Calculated properties

RhSnV [F4̄3m, cubic], on the lattice of TaRhSn
functional: HSE06
remark: without LO-TO splitting
highest optical phonon frequency at Γ: 203 cm-1

CuLiMgS₄Sn [I4̄, tetragonal]
functional: PBEsol
enthalpy of formation: -0.85 eV atom⁻¹

ordered Al₀.₅Ga₀.₅ [P6̄m2, hexagonal]
functional: r2SCAN
product of resistivity and electron mean free path along the c direction: 4.181 10⁻¹⁶ Ω m²

Ga₃PtY₂ [Cm, monoclinic]
functional: LDA
theoretical energy gap: 0.00 eV

PtRuScZr [F4̄3m, cubic], +2% biaxial strain in the (001) plane, other dimensions held
functional: HSE06
theoretical energy gap: 0.00 eV

AuBa₂P [R3̄m, rhombohedral]
functional: PBEsol
elastic stiffness constant C33: 34.68 GPa
elastic stiffness constant C44: 22.32 GPa
Poisson's ratio (Voigt–Reuss–Hill average): 0.287
longitudinal wave velocity of the polycrystalline aggregate: 2.886 km s⁻¹
polycrystalline transverse sound velocity: 1.579 km s⁻¹
Debye temperature Θ_D from the average sound velocity: 160.3 K

Hf2PtSe6 [R-3]
functional: rVV10
remark: without LO-TO splitting
highest optical phonon frequency at Γ: 208 cm-1

ordered GaAs₀.₅Sb₀.₅ [P3m1, trigonal]
functional: r2SCAN
volume per atom: 25.8 Å3/atom

ordered Cd₀.₄Zn₀.₆S₀.₄Se₀.₆ [Imm2, orthorhombic], -2.25% uniaxial strain along [010]
functional: HSE06
theoretical energy gap: 2.05 eV

AgFPbTe [P4/nmm, tetragonal], at 3 GPa
functional: LDA
mean electronic dielectric constant ε_∞: 13.04
zero-frequency electronic refractive index (directional average): 3.612

ordered Mg₀.₄Hg₀.₄Zn₀.₂Se [R3m, rhombohedral]
functional: r2SCAN
remark: without LO-TO splitting
highest optical phonon frequency at Γ: 313 cm-1

PtS₂Se₂Sn [P3̄m1, trigonal]
functional: rVV10
compression modulus: 44 GPa

BaZnS2 [R-3m]
functional: HSE06
theoretical energy gap: 3.74 eV

AgIr₁₀Ni [I4/mmm, tetragonal]
functional: HSE06
theoretical energy gap: 0.00 eV

BiFTe [P6₃mc, hexagonal]
functional: PBE0-1/3+SOC
theoretical minimum vertical band gap: 2.377 eV

MoO₄Zn [I4₁/a, tetragonal], at 4 GPa
functional: HSE06
theoretical energy gap: 3.18 eV
measured: MoO4Zn (wolframite, P2/c) at ambient pressure: band gap 3.22 eV